First-principles data

| compound | symmetry | case | theory | maximum phonon energy [meV] |
|---|---|---|---|---|
| tetragonal Al2SbAs | P-4m2 | holes | PBEsol on HSE06 bands+SOC | 46 |
| MgRuSn4 | I4/mcm | - | r²SCAN | 35 |